Computed values

Crystal  Space group  Method  Enthalpy of formation [eV per atom]
CoPdGa  Pnma, No. 62  PBE  -0.26